Relaxed structures from a DFT study of these cases:
- bulk polar (Pca21) ZrO2; stress-free
- bulk CsCl-type IrAl; stress-free
- a shorted capacitor of polar (Pca21) ZrO2 (001) between IrAl(110) electrodes; 8 cation planes thick, CsCl-type IrAl strained to fit the film, abrupt single-domain model

They can include metastable forms, forms that only their symmetry keeps from distorting, and reference structures, such as a clean host or a free molecule. Many lattices were held, and may come from another functional. Learned potentials proposed many of the starting structures, and made any amorphous part.

A periodic stack of film and electrode (30 Al, 30 Ir, 96 O and 48 Zr atoms), relaxed in r2SCAN+rVV10 with its third lattice vector free:
204
Lattice="5.2694 0 0 0 15.1772 0 1.8617 -3.0508 31.2464" pbc="T T T"
Zr 5.202 10.175 0.125
Zr 2.576 12.799 0.129
O 3.466 6.054 0.463
O 0.968 1.486 0.565
O 0.851 6.669 0.725
O 4.158 3.639 0.936
O 1.542 3.996 0.949
O 3.502 11.099 0.855
O 0.866 11.705 0.893
O 3.654 1.064 1.062
O 4.092 8.643 1.061
O 1.454 9.083 1.283
O 4.145 13.724 1.309
O 1.478 14.162 1.326
Zr 5.402 2.485 2.312
Zr 2.791 4.984 2.33
Zr 0.194 7.689 2.512
Zr 2.882 -0.091 2.624
Zr 2.843 10.086 2.566
Zr 0.234 12.769 2.632
O 4.566 5.977 3.084
O 1.901 1.585 3.184
O 1.952 6.648 3.173
O 4.643 11.025 3.281
O 2.003 11.744 3.326
O 4.611 0.964 3.396
O 3.808 3.611 3.567
O 1.171 3.942 3.565
O 3.89 8.649 3.72
O 1.255 9.028 3.792
O 3.928 13.707 3.858
O 1.285 14.107 3.876
Zr 2.506 2.596 4.945
Zr 5.144 4.95 4.903
Zr 2.501 7.653 5.031
Zr 5.157 10.029 5.087
Zr 5.15 -0.086 5.151
Zr 2.519 12.733 5.154
O 3.382 5.947 5.665
O 0.723 6.655 5.676
O 3.35 0.908 5.778
O 0.774 1.61 5.769
O 3.37 10.995 5.774
O 0.731 11.733 5.797
O 4.106 3.585 6.184
O 1.464 3.988 6.19
O 4.078 8.627 6.294
O 1.452 9.02 6.32
O 4.074 13.704 6.387
O 1.441 14.096 6.39
Zr 5.469 2.614 7.533
Zr 2.839 4.964 7.496
Zr 2.837 -0.086 7.639
Zr 5.475 7.656 7.566
Zr 2.838 10.01 7.61
Zr 5.474 12.715 7.656
O 4.613 5.942 8.221
O 1.988 6.668 8.225
O 4.626 0.904 8.287
O 1.969 1.629 8.277
O 4.627 10.978 8.281
O 2.004 11.744 8.278
O 3.892 3.593 8.769
O 1.263 3.991 8.786
O 3.91 8.621 8.85
O 1.265 9.029 8.861
O 3.907 13.708 8.905
O 1.274 14.102 8.896
Zr 2.52 2.617 10.073
Zr 5.147 4.977 10.062
Zr 2.497 7.668 10.116
Zr 5.143 -0.112 10.159
Zr 5.125 10.001 10.153
Zr 2.506 12.703 10.163
O 3.353 5.93 10.749
O 3.349 0.894 10.805
O 0.747 1.627 10.797
O 0.721 6.681 10.773
O 3.319 10.939 10.755
O 0.683 11.761 10.753
O 4.092 3.592 11.328
O 1.425 -1.08 11.405
O 1.462 3.985 11.362
O 4.047 8.59 11.411
O 1.422 9.037 11.412
O 4.067 13.687 11.432
Zr 2.827 -0.108 12.648
Zr 5.489 2.633 12.587
Zr 2.86 5.016 12.609
Zr 5.498 7.677 12.677
Zr 2.853 9.986 12.684
Zr 5.477 12.645 12.684
O 4.698 10.832 13.141
O 4.656 0.876 13.241
O 4.683 5.898 13.238
O 2.07 11.79 13.175
O 2.033 6.731 13.273
O 1.941 1.62 13.408
O 1.319 -1.067 13.896
O 3.937 3.583 13.885
O 1.282 4.001 13.934
O 3.963 8.565 14.006
O 1.316 9.058 13.991
O 3.914 13.679 13.955
Zr 5.112 -0.148 15.053
Zr 2.531 2.731 15.124
Zr 5.138 5.035 15.166
Zr 5.098 9.985 15.201
Zr 2.4 12.645 15.192
Zr 2.488 7.697 15.257
O 5.734 11.891 15.338
O 3.225 10.815 15.506
O 3.482 0.971 15.602
O 3.291 5.877 15.642
O 5.923 6.8 15.71
O 1.078 1.425 16.273
O 1.221 -1.032 16.391
O 3.913 -1.349 16.48
O 4.088 3.575 16.458
O 1.402 3.986 16.532
O 1.315 9.108 16.606
O 3.906 8.604 16.69
Zr 2.648 0.118 17.352
O 2.053 12.088 17.381
Zr 2.728 10.254 17.633
Zr 5.36 12.801 17.568
Zr 5.522 2.58 17.691
Zr 2.924 4.946 17.683
Zr 5.459 7.659 17.766
O 4.754 10.901 17.901
O 4.709 5.818 18.037
O 3.864 1.49 18.094
O 1.946 6.615 18.135
Al 5.029 10.933 19.808
Ir 4.664 -1.258 19.935
Al 3.749 1.288 19.937
Al 2.06 -1.236 20.041
Ir 6.395 1.281 20.022
Al 1.827 6.3 20.041
Ir 2.741 3.813 20.138
Ir 4.425 6.229 20.226
Al 5.397 3.766 20.305
Al 3.45 8.636 20.283
Ir 6.092 8.678 20.287
Ir 2.421 11.053 20.274
O 4.948 11.482 21.6
Al 3.651 12.677 22.04
Al 5.483 -0.006 22.065
Ir 6.453 12.837 22.096
Ir 2.894 -0.018 22.169
Al 1.932 2.421 22.152
Ir 4.549 2.419 22.249
Al 3.622 4.909 22.255
Ir 6.26 4.915 22.341
Al 5.346 7.334 22.312
Al 1.79 9.841 22.344
Ir 2.69 7.319 22.378
Ir 4.354 9.647 22.423
Al 1.975 -1.374 24.232
Ir 4.591 -1.402 24.191
Al 3.691 1.107 24.282
Ir 6.342 1.124 24.254
Ir 2.775 3.624 24.338
Al 5.41 3.626 24.327
Ir 2.73 11.208 24.269
Al 5.374 11.222 24.339
Al 1.857 6.145 24.448
Ir 4.478 6.114 24.428
Ir 6.228 8.639 24.443
Al 3.548 8.611 24.486
Al 5.463 -0.151 26.293
Ir 4.567 2.333 26.337
Al 3.714 12.574 26.277
Ir 6.319 12.567 26.291
Ir 2.81 -0.135 26.361
Al 1.934 2.343 26.372
Ir 6.278 4.832 26.437
Al 3.622 4.811 26.473
Al 5.34 7.322 26.487
Al 1.799 9.914 26.488
Ir 4.492 9.919 26.485
Ir 2.761 7.354 26.574
Ir 2.676 11.537 28.238
Ir 4.588 -1.245 28.338
Ir 6.212 1.198 28.365
Al 5.32 11.428 28.413
Al 3.698 1.163 28.544
Ir 2.749 3.462 28.46
Al 5.402 3.493 28.545
Ir 4.601 5.777 28.568
Al 1.876 5.976 28.573
Ir 6.088 8.263 28.574
Al 2.074 -1.187 28.73
Al 3.11 9.098 28.694
O 4.404 8.521 29.708
O 2.453 0.452 29.76
O 6.029 -1.535 29.934
O 2.99 6.05 30.024
O 2.788 10.437 30.106
O 5.369 11.099 30.143
Zr 7.097 2.037 31.084
Zr 7.002 11.943 31.138
Zr 4.527 -0.629 31.162
Zr 4.282 4.688 31.212
